Simulation summary

crystal; symmetry; system; theory; remark; result
hexagonal ruthenium metal; P63/mmc; Ti-H pair (Ti on Ru's site and interstitial H), supercell size: 96 sites; r2SCAN meta-GGA; "not checked against measurements; only an order of magnitude, with no vibrational entropy"; "log10 of the equilibrium pairing constant (the pairs' concentration over the product of the lone atoms', all per host atom, in dilute solution at 100 °C) 3.1; log10 of the equilibrium pairing constant (the pairs' concentration over the product of the lone atoms', all per host atom, in dilute solution at 400 °C) 2.1"
a-InGaZnO (In:Ga:Zn = 2:1:3); -; O atom (bonded to 1 In, 1 Ga and 1 Zn at 1.81 to 2.07 Å), quenched structure 7, no defects; LAK on r2SCAN geometries; "such values missed their lab check; a learned potential made the glass"; quadrupole coupling C_Q of ¹⁷O -3.72 MHz
the gas-phase protolysis PtCl2(CO)2 + H2O2 → Pt(OOH)Cl(CO)2 + HCl; -; -; CCSD(T)//ωB97X-D3(BJ); the same calculation in ωB97M-V missed its lab check on transition metals' reaction enthalpies; reaction enthalpy at 298 K 55.6 kJ/mol
the reaction CoCl2* → CoCl* + Cl* on Co/Si-terminated CoSi(100) precovered with 13.7 Si per nm²; -; 1.17 nm² cell; rev-vdW-DF2; "this method puts whole depositions too far uphill; it may split as it lands; the surface itself rearranges; the layer rearranges into a higher form than its reference, and a lower one may exist"; reaction energy (each species adsorbed separately) -0.84 eV